Simulation summary

compound & space group & case & functional & result \\
\hline
WSeS & - & sheet, +1.5% uniaxial strain along a shortest lattice vector & PET-MAD-S 1.6 (machine-learned potential) & elastic strain energy 2.618 meV per atom; uniaxial stress (tension positive) 1.827 N/m \\
SnGeSe2 & Pmn21 & +3.6% biaxial strain in the (010) plane, other dimensions held & DFT-LDA & elastic strain energy 18.19 meV per atom; average in-plane normal stress (+ tensile, − compressive) 3.073 GPa \\
Cd2 O8 S1 Se1 & No. 38 & +1.6% biaxial strain in the (001) plane & HSE06@PBE & calculated band gap 3.83 eV \\
orthorhombic ordered W$_{0.75}$Mo$_{0.25}$S$_{2}$ & Imm2, #44 & uniaxial strain ∥ [100]: -3% & PBE+D3(BJ) & V/N 17.0 Å³ per atom \\
tetragonal ordered AlP$_{0.6}$As$_{0.4}$ & I-4m2, #119 & - & DFT (PBE) & ρ 2.865 g/cm3; mean nearest-neighbour distance 2.417 Å; lattice parameter a 3.959 Å; c lattice constant 27.94 Å; ⟨d⟩ from the Al site to its 4 NNs 2.423 Å \\
Sc3InAl2N6 & P3m1 & at 8 GPa & LDA (VWN) & calculated minimum vertical band gap 1.239 eV \\
GeSb2S2Te2 & R3m & +3% biaxial strain in the (0001) plane, other dimensions held & rev-vdW-DF2 & calculated minimum vertical band gap 0.478 eV \\
orthorhombic ZnSiO$_{3}$ & Pnma, #62 & - & revPBE+D3(BJ) & hole effective mass (harmonic mean over directions) 2.015 m_0 \\